Li2Co3TaO8 [R-3m, rhombohedral] (+2% [0001] uniaxial strain) was studied in DFT (PBE), where its directional harmonic mean hole mass ⟨1/mh*⟩⁻¹ equals 2.384 mₑ.